First-principles data

monoclinic Cd3 S1 Se4 Zn2 [Cm] | r²SCAN | a-axis lattice constant 7.199 Å | lattice constant b 4.156 Å | cell length c 17.31 Å
La4CoBi2 [I4/mmm], (100) surface, 12.4 Å film | HISS | calculated electronic band gap 0.00 eV
cubic Al1 Cu2 Ti1 [Fm$\bar{3}$m], (110)-oriented surface, 8.4 Å film | LDA | density of states N(E) averaged over approximately E$_{F}$ ± 0.2 eV 0.647 states/eV per atom
Ba4ZnAg3Pb4 [Imm2] | SevenNet-l3i5 (machine-learned potential) | aggregate shear-wave velocity V$_{S}$ 1.346 km/s | Debye temperature (elastic) 137.8 K
trigonal Bi1 Cs1 Ga1 H1 [P3m1], neutral interstitial H, 36-atom cell | r²SCAN (remark: doubtful) | total spin moment m$_{s}$ of the cell 0.250 μ_B | maximum spin magnetic moment on a single atom 0.053 μ_B
orthorhombic Nb1 O4 V1 [Cmm2] | PBEsol | ΔE$_{f}$ -2.54 eV/atom
rhombohedral F6 Hg1 Rh1 [R$\bar{3}$] | PBE0 | calculated ε(lowest unoccupied) − ε(highest occupied) 2.849 eV | maximum spin magnetic moment on a single atom 0.694 μ_B
orthorhombic tellurium(IV) oxide [Fdd2], (100)-oriented surface, 9.7 Å film | r2SCAN+rVV10 | specific surface energy 0.86 J/m^2
monoclinic Al3 As3 In2 P2 [C2], neutral interstitial P, 30-atom cell | PBEsol (remark: doubtful) | total spin moment m$_{s}$ of the cell 0.311 μ_B | maximum spin magnetic moment on a single atom 0.046 μ_B
β-Nb2C [P-31m], Zr substituting for Nb, 1 in 18 | PBEsol | density of states N(E) averaged over approximately E$_{F}$ ± 0.4 eV 0.532 states/eV per atom
monoclinic Hf1 S3 Te1 Zr1 [P2/m], Sc dopant on a Hf site (4-fold site), 1 in 4 | rVV10 | ΔE$_{sub}$ -0.31 eV
tetragonal Ga1 Pd9 Sn2 [I4mm] | r²SCAN | density of states N(E) averaged over approximately E$_{F}$ ± 0.4 eV 0.378 states/eV per atom
tetragonal As4 Cu1 Zr2 [P$\bar{4}$m2], neutral Zr on the Cu site, 28-atom cell, from the pure elements | HSE06 (remark: doubtful: it includes the strain energy of another functional's geometry) | E$_{form}$ 0.47 eV
Mg5In2Sn2 [C2/m] | r²SCAN | calculated electronic band gap 0.00 eV
trigonal O6 U1 V2 [P$\bar{3}$1m] | HSE06 (remark: doubtful) | density of states N(E) averaged over approximately E$_{F}$ ± 0.4 eV 0.280 states/eV per atom | near-E$_{F}$ spin polarization 100 %
rhombohedral Au1 C1 Nb2 [R$\bar{3}$m], neutral missing Nb atom, 28-atom cell, from the pure elements | r2SCAN+SOC (remark: doubtful: it includes the strain energy of another functional's geometry) | E$_{form}$ 3.48 eV
monoclinic Mg1 Se1 Te3 Zn3 [Cm], (010)-oriented surface, 10.7 Å film | HSE06 | ionization potential 5.96 eV
Cd2Hg2SeTe3 [Pmm2], As substituting for Te (site 1 of 2), 1 in 12 | PET-OMat-S+D3(BJ) (machine-learned potential) | ΔE$_{sub}$ 0.94 eV
Ti2WMoTe8 [Pmm2], Ta substituting for Mo, 1 in 4 | LDA (remark: doubtful: it includes the strain energy of another functional's geometry) | ΔE$_{sub}$ -0.23 eV
In2Ga2N3As [R3m], Mg substituting for In (4-fold site), 1 in 8 | HSE06 (remark: doubtful: it includes the strain energy of another functional's geometry) | ΔE$_{sub}$ -1.67 eV
hexagonal YGaO$_{3}$ [P6$_{3}$cm], Mn dopant on a Ga site, 1 in 6 | r2SCAN+rVV10 | total spin moment m$_{s}$ of the cell 4 μ_B | maximum spin magnetic moment on a single atom 3.368 μ_B
trigonal Co2 Cu1 Ti3 [P$\bar{3}$m1] | PBEsol | density of states N(E) averaged over approximately E$_{F}$ ± 0.2 eV 1.047 states/eV per atom | near-E$_{F}$ spin polarization 18.04 % | shear modulus (VRH average) 47.20 GPa | Young's modulus E in the Hill approximation 129.8 GPa | stiffness matrix element C11 244.5 GPa | stiffness matrix element C12 143.7 GPa
orthorhombic Al1 In5 P6 [Pmm2], neutral Al on the P site (site 3 of 4), 24-atom cell | r²SCAN (remark: doubtful: the moment doesn't fit the electron count, so bands are partly filled on this k-mesh) | calculated width of the largest electronic gap close to E$_{F}$ 0.208 eV | calculated ε(lowest unoccupied) − ε(highest occupied) 0.000 eV
orthorhombic As1 Ga1 In4 P4 [Imm2], (010)-oriented surface, 6.2 Å film | PBEsol | ionization potential 5.05 eV
trigonal Ag3 Al2 Ga1 S6 [P31m] | PBEsol | longitudinal wave speed c$_{L}$ in a polycrystal 5.165 km/s | aggregate shear-wave velocity V$_{S}$ 2.603 km/s | Debye temperature (elastic) 330.9 K
rhombohedral discandium carbide [R$\bar{3}$m], neutral missing C atom, 36-atom cell, Sc-rich | LDA (remark: doubtful: it includes the strain energy of another functional's geometry) | E$_{form}$ 0.21 eV
monoclinic Au1 Ba2 S3 [C2/m], Bi dopant on an Au site, 1 in 5 | r²SCAN | ΔE$_{sub}$ 0.35 eV
Mg4HfAg5 [P4/mmm], (101) surface, 9.4 Å film | r²SCAN | specific surface energy 1.24 J/m^2
monoclinic Ir1 P4 Rh1 [Pc] | rSCAN | electron effective mass m* 1.08 m₀
tetragonal Pt1 Ta1 [P4/mmm], (101)-oriented surface, 13.8 Å film | MACE-MPA-0 (machine-learned potential) | specific surface energy 2.04 J/m^2
monoclinic Al1 Se2 Y4 [P2$_{1}$/m] | MVS | density of states N(E) averaged over approximately E$_{F}$ ± 0.4 eV 0.606 states/eV per atom
hexagonal Ge3 Sc5 [P6$_{3}$/mcm] | PBEsol | density of states N(E) averaged over approximately E$_{F}$ ± 0.4 eV 0.669 states/eV per atom